First-principles data

We ran r2SCAN-D4//ωB97X-D3(BJ) on the gas-phase ion-pair formation e⁻ + GeCl3(Me-amd) → GeCl3⁻ + Me-amd⁺ (rearranged) + e⁻ (Me-amd: N,N'-dimethylacetamidinato) (remark: not checked against measurements) and found that its thermochemical threshold energy at 0 K is 7.60 eV.